First-principles data

r²SCAN+rVV10 predicts that Hf3AlN(001) [Cmcm] grown on TiC(100) [Fm-3m] has a work of separation W_sep of 3.30 J/m^2, a shortest distance across the interface of 2.07 Å and a work function difference (Hf3AlN minus TiC) of -0.693 eV.
r²SCAN+rVV10 with HSE06 band edges gives the RbBr(110) [Fm-3m]/Sc2O3(110) [Ia-3] heterointerface a hole barrier from RbBr into Sc2O3 of -0.308 eV and an electron barrier from Sc2O3 into RbBr of -0.634 eV.